DFT results

zinc-blende GeSi, palladium dopant on a germanium site, best-case growth conditions for incorporation, μ_Pd = -1.02 eV and μ_Ge = 0 eV with the elemental standard states as zero
functional: r2SCAN with HSE06 band edges
remark: not checked against measurements
formation energy with Fermi level at valence band top (charge 0): 2.01 eV
formation energy with Fermi level at valence band top (charge -1): 2.71 eV
formation energy with Fermi level at valence band top (charge -2): 3.79 eV
formation energy with Fermi level in mid gap: 2.01 eV

cubic SrTiO3 in Pm-3m, Ta on Sr's site, in the growth that favours it most, with chemical potentials relative to the elements of -0.55 eV for Ta and -2.83 eV for Sr
functional: r2SCAN with HSE06 band edges
remark: not checked against measurements
formation energy with Fermi level at valence band top (charge +3): -7.81 eV
formation energy with Fermi level in mid gap: -2.81 eV

zinc-blende ZnSe in F-43m, Mg on Zn's site, in the growth that favours it most, with chemical potentials relative to the elements of -1.24 eV for Mg and 0 eV for Zn
functional: r2SCAN with HSE06 band edges
remark: not checked against measurements
formation energy with Fermi level at valence band top (charge 0): 0.12 eV
formation energy with Fermi level in mid gap: 0.12 eV

c-silicon, substitutional barium atom, best-case growth conditions for incorporation, μ_Ba = -1.35 eV and μ_Si = 0 eV with the elemental standard states as zero
functional: r2SCAN with HSE06 band edges
remark: not converged with the cell's size; not checked against measurements
formation energy with Fermi level at valence band top (charge +1): 4.35 eV
formation energy with Fermi level at valence band top (charge 0): 4.89 eV
formation energy with Fermi level at valence band top (charge -1): 5.73 eV
formation energy with Fermi level at valence band top (charge -2): 6.94 eV
formation energy with Fermi level in mid gap: 4.89 eV

wurtzite CdS in P63mc, In on Cd's site, in the growth that favours it most, with chemical potentials relative to the elements of 0 eV for In and -0.16 eV for Cd
functional: r2SCAN+rVV10 with HSE06 band edges + a hydrogenic model with r2SCAN's band mass
remark: not checked against measurements
formation energy with Fermi level at valence band top (charge 0): 0.55 eV

α-silicon nitride, bromine dopant on a nitrogen site, Wyckoff position 6c, coordinated by 3 Si at an average distance of 1.73 Å, most favourable growth conditions, Δμ_Br = -1.15 eV and Δμ_N = -2.23 eV relative to the elemental phases
functional: r2SCAN with HSE06 band edges
remark: not converged with the cell's size; an unsure finite-size correction; not checked against measurements
formation energy with Fermi level at valence band top (charge -3): 20.27 eV
formation energy with Fermi level at valence band top (charge -4): 26.42 eV

monoclinic GaAl7N8 in Cm, arsenic dopant on a nitrogen site, ordered alloy, Wyckoff position 2a, neighbors: 3 Al + 1 Ga, mean distance 1.91 Å, optimal growth conditions for incorporation on this site, element-referenced chemical potentials As: -0.9 eV, N: -1.3 eV
functional: r2SCAN with HSE06 band edges + a polaron self-interaction correction
remark: not checked against measurements
formation energy with Fermi level at valence band top (charge +1): 3.66 eV

sinoite (disilicon dinitride oxide), titanium interstitial, using elemental reference phases for the atomic chemical potentials
functional: HSE
remark: a lower state may be missing; a hybrid suits this metal reservoir poorly; not checked against measurements
formation energy with Fermi level at valence band top (charge -1): 8.71 eV
formation energy with Fermi level at valence band top (charge -2): 14.01 eV
formation energy with Fermi level at valence band top (charge -3): 20.27 eV

tetragonal GeSi3 in P-4m2, oxygen dopant on a germanium site, alloy with ordered site occupancies, growth conditions best suited to forming the defect, μ_O − μ_O(elemental) = -4.53 eV, μ_Ge − μ_Ge(elemental) = 0 eV
functional: r2SCAN with HSE06 band edges
remark: the defect may not keep this charge in a larger cell; not checked against measurements
formation energy with Fermi level at valence band top (charge +1): 4.69 eV
formation energy with Fermi level at valence band top (charge -2): 6.17 eV

HfZrO4 in Cmmm, In on Zr's site, in the growth that favours it most, with chemical potentials relative to the elements of -2.98 eV for In and -9.04 eV for Zr
functional: r2SCAN with HSE06 band edges + a polaron self-interaction correction
remark: the host itself is unstable; the chemical potentials are unsure; not checked against measurements
formation energy with Fermi level at valence band top (charge 0): 1.83 eV

wurtzite cadmium selenide, gallium dopant on a cadmium site, best-case growth conditions for incorporation, μ_Ga = 0 eV and μ_Cd = -0.1 eV with the elemental standard states as zero
functional: r2SCAN+rVV10 with HSE06 band edges + a hydrogenic model with r2SCAN's band mass
remark: not checked against measurements
formation energy with Fermi level at valence band top (charge 0): 0.48 eV

B-tantala, arsenic dopant on an oxygen site, Wyckoff 8f, CN = 2 (Ta), ⟨d⟩ = 1.92 Å, best-case growth for this defect, μ − μ(element) = 0 eV for As and -3.69 eV for O
functional: r2SCAN with HSE06 band edges
remark: an unsure finite-size correction; not checked against measurements
formation energy with Fermi level at valence band top (charge +5): -12.20 eV

ferroelectric orthorhombic zirconium dioxide, platinum interstitial, best-case growth conditions for incorporation, μ_Pt = 0 eV with the elemental standard state as zero
functional: r2SCAN with HSE06 band edges
remark: a lower state may be missing; not checked against measurements
formation energy with Fermi level at valence band top (charge -4): 23.65 eV
formation energy with Fermi level in mid gap: 5.86 eV

diamond (carbon), substitutional lithium atom, best-case growth conditions for incorporation, μ_Li = -0.26 eV and μ_C = 0.12 eV with the elemental standard states as zero
functional: r2SCAN with HSE06 band edges
remark: an unsure finite-size correction; not checked against measurements
formation energy with Fermi level at valence band top (charge -2): 14.42 eV
formation energy with Fermi level at valence band top (charge -3): 18.88 eV

monoclinic HfO2 in P21/c, Mg on Hf's site, in the growth that favours it most, with chemical potentials relative to the elements of -4.85 eV for Mg and -9.21 eV for Hf
functional: r2SCAN with HSE06 band edges
remark: not checked against measurements
formation energy with Fermi level at valence band top (charge 0): 3.41 eV
formation energy with Fermi level at valence band top (charge -2): 5.66 eV
formation energy with Fermi level in mid gap: -0.02 eV

hexagonal germania, molybdenum interstitial, using elemental reference phases for the atomic chemical potentials
functional: HSE
remark: a lower state may be missing; a hybrid suits this metal reservoir poorly; not checked against measurements
formation energy with Fermi level at valence band top (charge 0): 4.21 eV
formation energy with Fermi level at valence band top (charge -1): 9.10 eV
formation energy with Fermi level at valence band top (charge -2): 14.27 eV

alpha-germanium telluride, lithium interstitial, best-case growth conditions for incorporation, μ_Li = -1.77 eV with the elemental standard state as zero
functional: r2SCAN+rVV10 with HSE06 band edges + a hydrogenic model with r2SCAN's band mass
remark: a lower state may be missing; not checked against measurements
formation energy with Fermi level at valence band top (charge 0): 1.67 eV

YAG (YAG), tungsten dopant on an yttrium site, using elemental reference phases for the atomic chemical potentials
functional: HSE
remark: a hybrid suits this metal reservoir poorly; not checked against measurements
formation energy with Fermi level at valence band top (charge -1): 14.38 eV

cubic calcium fluoride in Fm-3m, zinc interstitial, best-case growth conditions for incorporation, μ_Zn = 0 eV with the elemental standard state as zero
functional: r2SCAN with HSE06 band edges
remark: a lower state may be missing; not checked against measurements
formation energy with Fermi level at valence band top (charge +2): -7.25 eV
formation energy with Fermi level at valence band top (charge +1): -1.24 eV
formation energy with Fermi level at valence band top (charge 0): 4.67 eV
formation energy with Fermi level at valence band top (charge -1): 13.50 eV
formation energy with Fermi level at valence band top (charge -2): 22.01 eV
formation energy with Fermi level in mid gap: 2.19 eV

cubic Y2O3 in Ia-3, interstitial Pd, in the growth that favours it most, with chemical potentials relative to the elements of 0 eV for Pd
functional: r2SCAN with HSE06 band edges
remark: a lower state may be missing; an unsure finite-size correction; not checked against measurements
formation energy with Fermi level at valence band top (charge +4): -3.29 eV
formation energy with Fermi level at valence band top (charge +3): -2.50 eV

zinc-blende indium arsenide in F-43m, hydrogen dopant on an arsenic site, best-case growth conditions for incorporation, μ_H = -0.71 eV and μ_As = -0.72 eV with the elemental standard states as zero
functional: r2SCAN+rVV10 with HSE06 band edges
remark: not checked against measurements
formation energy with Fermi level at valence band top (charge 0): 2.67 eV
formation energy with Fermi level at valence band top (charge -1): 3.62 eV

monoclinic ScAl7N8 in Cm, arsenic interstitial, ordered phase of the alloy, optimal growth conditions for incorporation, As chemical potential 0 eV relative to its elemental reference
functional: r2SCAN with HSE06 band edges
remark: a lower state may be missing; an unsure finite-size correction; not checked against measurements
formation energy with Fermi level at valence band top (charge +5): -1.90 eV
formation energy with Fermi level at valence band top (charge +4): -0.01 eV
formation energy with Fermi level at valence band top (charge +3): 0.83 eV

4H-silicon carbide in P63mc, gold interstitial, best-case growth conditions for incorporation, μ_Au = 0 eV with the elemental standard state as zero
functional: r2SCAN with HSE06 band edges
remark: a lower state may be missing; the guest may have taken a host atom's site; not checked against measurements
formation energy with Fermi level at valence band top (charge +2): 7.59 eV

magnesium aluminate spinel, sodium interstitial, best-case growth conditions for incorporation, μ_Na = -0.04 eV with the elemental standard state as zero
functional: r2SCAN with HSE06 band edges + a hydrogenic model with r2SCAN's band mass
remark: a lower state may be missing; not checked against measurements
formation energy with Fermi level at valence band top (charge 0): 5.75 eV

ceria (cerium dioxide) in Fm-3m, hydrogen dopant on an oxygen site, best-case growth conditions for incorporation, μ_H = -0.71 eV and μ_O = -3.28 eV with the elemental standard states as zero
functional: r2SCAN with HSE06 band edges
remark: not checked against measurements
formation energy with Fermi level at valence band top (charge +3): -6.68 eV
formation energy with Fermi level at valence band top (charge +1): -1.94 eV
formation energy with Fermi level in mid gap: -1.24 eV

rhombohedral indium gallium zinc oxide in R3m, potassium dopant on a zinc site, best-case growth conditions for incorporation, μ_K = -2.23 eV and μ_Zn = -2.18 eV with the elemental standard states as zero
functional: r2SCAN with HSE06 band edges + a polaron self-interaction correction
remark: not checked against measurements
formation energy with Fermi level at valence band top (charge 0): 3.54 eV

anatase (titanium dioxide), sodium interstitial, best-case growth conditions for incorporation, μ_Na = -1.44 eV with the elemental standard state as zero
functional: r2SCAN with HSE06 band edges + a hydrogenic model with r2SCAN's band mass
remark: a lower state may be missing; not checked against measurements
formation energy with Fermi level at valence band top (charge 0): 1.66 eV

h-BN in P63/mmc, interstitial Fe, in the growth that favours it most, with chemical potentials relative to the elements of 0 eV for Fe
functional: r2SCAN+rVV10 with HSE06 band edges
remark: a lower state may be missing; an unsure finite-size correction; not checked against measurements
formation energy with Fermi level at valence band top (charge +2): 0.10 eV

rhombohedral PZT 50/50 in R3m, copper dopant on a lead site, Wyckoff 3a site with 9 O neighbours, mean distance 2.77 Å, under the most favourable growth conditions, Δμ_Cu = -0.47 eV and Δμ_Pb = -1.39 eV relative to the elemental phases
functional: r2SCAN with HSE06 band edges
remark: a lower state may be missing; not checked against measurements
formation energy with Fermi level at valence band top (charge -3): 10.51 eV

periclase (magnesium oxide), chromium dopant on a magnesium site, best-case growth conditions for incorporation, μ_Cr = 0 eV and μ_Mg = -1.74 eV with the elemental standard states as zero
functional: r2SCAN with HSE06 band edges
remark: the defect may not keep this charge in a larger cell; an unsure finite-size correction; not checked against measurements
formation energy with Fermi level at valence band top (charge +4): -3.91 eV

2H-tungsten disulfide in P63/mmc, antimony dopant on a sulfur site, best-case growth conditions for incorporation, μ_Sb = 0 eV and μ_S = -1.37 eV with the elemental standard states as zero
functional: r2SCAN+rVV10 with HSE06 band edges
remark: not converged with the cell's size; not checked against measurements
formation energy with Fermi level at valence band top (charge -1): 1.78 eV
formation energy with Fermi level in mid gap: 0.99 eV

cubic In3AlAs4 in P-43m, ruthenium dopant on an aluminum site, alloy with ordered site occupancies, growth conditions best suited to forming the defect, μ_Ru − μ_Ru(elemental) = -0.63 eV, μ_Al − μ_Al(elemental) = -0.83 eV
functional: r2SCAN+rVV10 with HSE06 band edges
remark: not checked against measurements
formation energy with Fermi level at valence band top (charge +3): 2.69 eV
formation energy with Fermi level at valence band top (charge +2): 2.11 eV
formation energy with Fermi level at valence band top (charge +1): 1.80 eV
formation energy with Fermi level at valence band top (charge 0): 2.62 eV
formation energy with Fermi level at valence band top (charge -1): 3.79 eV
formation energy with Fermi level at valence band top (charge -2): 5.24 eV